1. InxGa1−xAs (x = 0.25)/magnesium sulfide heterojunction, strained to GaAs (110): HSE06 with spin–orbit coupling (remark: this method failed a lab check: barrier for electrons) electron barrier from the first layer into the second 0.759 eV
2. InxGa1−xAs (x = 0.4375)/InxGa1−xP (x = 0.875) heterojunction, strained to In0.375Al0.625As (001): HSE06 with spin–orbit coupling electron barrier from the first layer into the second 0.282 eV, hole barrier from the first layer into the second 0.447 eV, calculated first layer's gap 0.719 eV, calculated second layer's gap 1.45 eV
3. In0.125Ga0.875As0.625Sb0.375/In0.125Al0.5625Ga0.3125As0.4375Sb0.5625 heterojunction, strained to InP (001): HSE06 with spin–orbit coupling electron barrier from the first layer into the second 0.680 eV, hole barrier from the first layer into the second 0.103 eV, calculated first layer's gap 0.596 eV, calculated second layer's gap 1.38 eV
4. germanium/magnesium selenide heterojunction, strained to In0.3125Ga0.6875As (110): HSE06 with spin–orbit coupling (remark: this method failed a lab check: barrier for electrons) electron barrier from the first layer into the second 0.733 eV
5. ZnxCd1−xSe (x = 0.125)/zinc telluride heterojunction, strained to Zn0.125Cd0.875Se (001): HSE06 with spin–orbit coupling electron barrier from the first layer into the second 1.36 eV, hole barrier from the first layer into the second -0.811 eV, calculated first layer's gap 1.45 eV, calculated second layer's gap 1.99 eV
6. InxGa1−xAs (x = 0.5)/In0.25Al0.3125Ga0.4375As heterojunction, strained to In0.375Ga0.625As (001): HSE06 with spin–orbit coupling electron barrier from the first layer into the second 0.398 eV, hole barrier from the first layer into the second 0.162 eV, calculated first layer's gap 0.708 eV, calculated second layer's gap 1.27 eV
7. InAs/Al0.75Ga0.25As0.25Sb0.75 on InP(001): HSE06 with spin–orbit coupling electron barrier from the first layer into the second 1.11 eV, hole barrier from the first layer into the second -0.188 eV, calculated first layer's gap 0.319 eV, calculated second layer's gap 1.24 eV
8. Zn0.1875Cd0.8125Se/Cd0.1875Mg0.8125S0.25Se0.75 on Zn0.375Cd0.625Se(001): HSE06 with spin–orbit coupling electron barrier from the first layer into the second 0.901 eV, hole barrier from the first layer into the second 0.732 eV, calculated first layer's gap 1.47 eV, calculated second layer's gap 3.11 eV
9. GaAs1−xSbx (x = 0.875)/AlAs1−xSbx (x = 0.75) heterojunction, strained to In0.425Ga0.575As (001): HSE06 with spin–orbit coupling electron barrier from the first layer into the second -0.0734 eV, hole barrier from the first layer into the second 0.581 eV, calculated first layer's gap 0.674 eV, calculated second layer's gap 1.18 eV
10. Si0.5625Ge0.375Sn0.0625/Si on Si(001): HSE06 with spin–orbit coupling electron barrier from the first layer into the second -0.0991 eV, hole barrier from the first layer into the second 0.623 eV, calculated first layer's gap 0.598 eV, calculated second layer's gap 1.12 eV
11. indium arsenide/InxAl1−xSb (x = 0.625) heterojunction, strained to InAs0.8Sb0.2 (001): HSE06 with spin–orbit coupling electron barrier from the first layer into the second 1.19 eV, hole barrier from the first layer into the second -0.523 eV, calculated first layer's gap 0.161 eV, calculated second layer's gap 0.823 eV
12. In0.0625Al0.625Ga0.3125As0.9375P0.0625/indium phosphide heterojunction, strained to In0.5Ga0.5As (001): HSE06 with spin–orbit coupling electron barrier from the first layer into the second -0.484 eV, hole barrier from the first layer into the second 0.256 eV, calculated first layer's gap 1.62 eV, calculated second layer's gap 1.39 eV
13. InxGa1−xAs (x = 0.3125)/aluminum phosphide heterojunction, strained to GaAs (001): HSE06 with spin–orbit coupling electron barrier from the first layer into the second -0.0169 eV, hole barrier from the first layer into the second 1.02 eV, calculated first layer's gap 0.878 eV, calculated second layer's gap 1.89 eV
14. In0.25Ga0.75As0.6875Sb0.3125/Al0.625Ga0.375As0.4375Sb0.5625 heterojunction, strained to InP (001): HSE06 with spin–orbit coupling electron barrier from the first layer into the second 0.808 eV, hole barrier from the first layer into the second 0.129 eV, calculated first layer's gap 0.550 eV, calculated second layer's gap 1.49 eV
15. In0.75Ga0.25As0.6875P0.3125/InxAl1−xAs (x = 0.3125) heterojunction, strained to InP (001): HSE06 with spin–orbit coupling electron barrier from the first layer into the second 0.763 eV, hole barrier from the first layer into the second 0.189 eV, calculated first layer's gap 0.756 eV, calculated second layer's gap 1.71 eV
16. In0.5625Al0.3125Ga0.125As/InxAl1−xAs (x = 0.5625) heterojunction, strained to InP (001): HSE06 with spin–orbit coupling electron barrier from the first layer into the second 0.157 eV, hole barrier from the first layer into the second 0.0674 eV, calculated first layer's gap 1.07 eV, calculated second layer's gap 1.29 eV
17. AlxGa1−xN (x = 0.25)/InxGa1−xN (x = 0.1875) heterojunction, strained to ZnO (0001): HSE06 with spin–orbit coupling electron barrier from the first layer into the second -0.736 eV, calculated first layer's gap 3.45 eV
18. InxGa1−xAs (x = 0.375)/In0.8125Ga0.1875As0.0625P0.9375 heterojunction, strained to In0.375Ga0.625As (001): HSE06 with spin–orbit coupling electron barrier from the first layer into the second 0.296 eV, hole barrier from the first layer into the second 0.413 eV, calculated first layer's gap 0.743 eV, calculated second layer's gap 1.45 eV
19. cadmium selenide/Cd0.625Mg0.375Se0.6875Te0.3125 heterojunction, strained to Zn0.125Cd0.875Se (001): HSE06 with spin–orbit coupling electron barrier from the first layer into the second 0.528 eV, hole barrier from the first layer into the second -0.220 eV, calculated first layer's gap 1.37 eV, calculated second layer's gap 1.68 eV
20. InxGa1−xN (x = 0.375)/InxAl1−xN (x = 0.125) heterojunction, strained to Mg0.125Zn0.875O (0001): HSE06 with spin–orbit coupling electron barrier from the first layer into the second 1.54 eV, calculated first layer's gap 1.88 eV, calculated second layer's gap 4.15 eV
21. HgxCd1−xTe (x = 0.6875)/HgxCd1−xTe (x = 0.125) heterojunction, strained to CdTe (001): HSE06 with spin–orbit coupling electron barrier from the first layer into the second 0.639 eV, hole barrier from the first layer into the second 0.269 eV, calculated first layer's gap 0.105 eV, calculated second layer's gap 1.01 eV
22. Hg0.6875Zn0.3125Se0.125Te0.875/Hg0.375Cd0.625S0.25Te0.75 on CdTe(001): HSE06 with spin–orbit coupling electron barrier from the first layer into the second 0.211 eV, hole barrier from the first layer into the second 0.215 eV, calculated first layer's gap 0.0683 eV, calculated second layer's gap 0.495 eV
23. zinc telluride/MgS1−xSex (x = 0.0625) heterojunction, strained to Zn0.5625Cd0.4375Se (001): HSE06 with spin–orbit coupling electron barrier from the first layer into the second -0.275 eV, hole barrier from the first layer into the second 2.41 eV, calculated first layer's gap 2.02 eV, calculated second layer's gap 4.15 eV
24. Ge1−xSnx (x = 0.0625)/Si1−xGex (x = 0.21875) heterojunction, strained to Ge (001): HSE06 with spin–orbit coupling electron barrier from the first layer into the second -0.552 eV, hole barrier from the first layer into the second 0.545 eV, calculated first layer's gap 0.546 eV, calculated second layer's gap 0.539 eV